Calculated properties

Task: estimate the r2SCAN+rVV10 result for a 4-layer stack of InSe in AbbA BccB CaaC AbbA stacking (sites lettered from the bottom, anions in capitals, doped by two symmetric gates, carriers at 300 K, atoms held fixed) (remark: not checked against measurements).
Answer: share of the carriers on layer 1 from the bottom with 0.3×10¹³ electrons per cm² 0.19, share of the carriers on layer 2 from the bottom with 0.3×10¹³ electrons per cm² 0.29, share of the carriers on layer 3 from the bottom with 0.3×10¹³ electrons per cm² 0.30, share of the carriers on layer 4 from the bottom with 0.3×10¹³ electrons per cm² 0.21, share of the carriers on layer 1 from the bottom with 1×10¹³ electrons per cm² 0.20 and share of the carriers on layer 2 from the bottom with 1×10¹³ electrons per cm² 0.28